Calculations on the reaction O-H* + HfCp2Me2 → O-Hf(C5H5)Me2* + CpH (HfCp2Me2 = bis(cyclopentadienyl)dimethylhafnium) on amorphous Al₂O₃ with 7.2 OH/nm² (1.11 nm² cell, gas at 10 Pa) with transition-state theory on HSE06-D3(BJ)//r2SCAN+rVV10 (remark: r2SCAN+rVV10 missed its lab check on sticking probabilities; a lower path may exist; includes a surface proton's move; one patch of a glass that a learned potential made; the slab has a lower form; with estimated vibrations) yield a common logarithm of the forward reaction rate coefficient (per second, from the adsorbed state) at 250 °C of 6.0.
With RPBE on PBEsol geometries, we obtain for Rh replacing Ru at the 1/3⟨11-20⟩(0001) edge dislocation in Ru (ruthenium) (space group P6₃/mmc) (Burgers vector 1/3⟨11-20⟩, line along ⟨1-100⟩, glide plane (0001), one defect per 9.3 Å of line) (remark: the same calculation in r2SCAN missed its lab check in other metals) a segregation energy to the dislocation, sign chosen so that positive means attraction of 0.27 eV.
Calculations on an O atom (bonded to 2 In and 1 Zn; 3.95 Å from the defect) at an O vacancy holding two H (charge +2; as one H on metal and a hydroxyl; the missing O was bonded to 1 In, 1 Ga and 2 Zn; nearest metals Zn at 1.8 Å, Zn at 2.0 Å, Ga at 2.2 Å, In at 2.9 Å and Zn at 3.3 Å) in amorphous In-Ga-Zn-O (In:Ga:Zn = 2:1:2) with LAK on r2SCAN geometries (remark: such values missed their lab check; a learned potential made the glass) yield a NQCC C_Q for ¹⁷O of 3.83 MHz.
With ωB97M-V//ωB97X-D3(BJ), we obtain for the gas-phase dissociation Rh(hfac)(C2H4) → Rh(hfac) + C2H4 (hfac: hexafluoroacetylacetonato) (remark: not checked against measurements; a ground state's spin is unsure) a BDE at 0 K of 1.67 eV.
With rev-vdW-DF2, we obtain for (CH₃)₃CN(ads) on Si-terminated MoSi₂(112), tetragonal phase a q_Bader(ads) of -1.42 e, a ΔΦ (after minus before adsorption) at one adsorbate per 1.24 nm² of -0.52 eV and a highest adsorbate normal-mode frequency (harmonic approximation) of 3016 cm^-1.
Calculations on a Mo atom (in ClMoO2; bonded to 2 O and Cl, and to Si of the surface) of the adsorbed product of the step MoO2Cl2 → MoO2Cl* + Cl* on clean Si(100)-p(2×2) surface with asymmetric dimers (coverage 0.85 per nm²) with PBEsol ΔSCF on r2SCAN+rVV10 geometries (remark: its lab check passed, but had no case like this; its calibration, in a metal, may not carry over; the product may have lower forms; less sure, as electrons probably drifted into a level that the hole pulls down; about the mean of a spin-split line; less sure for a transition metal in a compound) yield a Mo 3d5/2 core-level binding energy (CLBE, from the surface's pre-adsorption vacuum level, aligned to one measured peak) of 234.35 eV.
Calculations on the O-site N dopant in a-InGaZnO₄ (270 K/ps quench) (at an O site originally bonded to Ga at 1.83 Å, Ga at 1.99 Å, In at 2.21 Å, In at 2.45 Å) with HSE06 hybrid DFT (remark: a learned potential made the glass; not checked against measurements, and a related check on crystals missed; a single hole may be bound too weakly; one site in one model; may include the glass's own relaxation) yield an effective correlation energy U of -0.14 eV.
Calculations on an ordered monolayer of the phosphonic acid C8H19O3P (R-PO(OH)2 → RPO3* + H2, R = octyl) on pristine (0001) facet of Co (3.81 molecules per nm², 1 per cell) with BEEF-vdW on rev-vdW-DF2 geometries (remark: not checked against measurements; uncertain by about 0.2 μB) yield an adsorption-induced change in the spin magnetic moment of the ferromagnetic slab of 0.2 μB per molecule.
Calculations on the Si–O bond-breaking reaction in aqueous HF₂⁻ etching of strained SiO₂, modeled at SiF₂-O in the ring cluster SiF₂O(SiH₂O)₂ (3 further explicit waters, etchant at 1 mol/L, associative path) with LC-ωPBE-D3(BJ)/SMD//B3LYP-D4 (remark: this method missed its lab check) yield a Gibbs free energy of the third intermediate (adduct) relative to the separated reactants at 25 °C of 11.3 kJ mol⁻¹, a G(TS4) − G(separated reactants) for Si–O cleavage with H transfer at 25 °C of 18.1 kJ mol⁻¹ and a relative free energy of the product complex (PC) at 25 °C, with the sum of the isolated reactants set to zero of -25.7 kJ mol⁻¹.
With PBE0-D3(BJ)/SMD//B3LYP-D4, we obtain for the aqueous reaction HF + H9N3O2Si3 (SMILES O[Si]1(O)N[SiH2]N[SiH2]N1) → SiF(OH)2(NHSiH2NHSiH2NH2) (undissociated molecules at 1 mol/L in pure water, no explicit solvent) (remark: checked against only a few measurements; the continuum hydrates HF too weakly) a reaction free energy at 25 °C of -71.3 kJ mol⁻¹.
With ωB97M-V//ωB97X-D3(BJ), we obtain for the gas-phase dissociative ionization e⁻ + VO(NH2)2 → V(NH2)2 + O⁺ + 2 e⁻ (remark: not checked against measurements) a thermochemical threshold Eth(0 K) of 20.17 eV.
With RPBE + Boltzmann transport, we obtain for LiRuGa2 (space group Fm-3m) (remark: the same calculation in r2SCAN missed its lab check) a λ_mfp at 295 K, from ρλ/ρe-ph of 4.31 nm and a current-weighted electron MFP at 295 K of 4.68 nm.